First-principles data

| Crystal | Space group | Functional | Remark | ΔH_mix relative to Ir4Sb4TeSe3 (R3) and Co4Sb4TeSe3 (R3) [meV/atom] |
|---|---|---|---|---|
| CoIr3Sb4TeSe3 | R3 | optB88-vdW+U | doubtful: it includes the strain energy of another functional's geometry | 13.57 |